First-principles data

Si, Se_Si–Se_Si center, charge +1, spin 1/2, about D3d symmetry, nucleus: Se with 3 Si at 2.40 Å, part of the defect, 2.4 Å from the atom with the most spin, mean of 2 alike by PBEsol on HSE06 geometries (remark: probably depends on the cell's size; sensitive to the k-mesh; the isotropic part lacks core polarization; in a test radical the isotropic part was over 25% off the all-electron value) -> A_iso(⁷⁷Se) 486 MHz, axial part b of the ⁷⁷Se hyperfine interaction (A∥ = a_iso + 2b) 2.13 MHz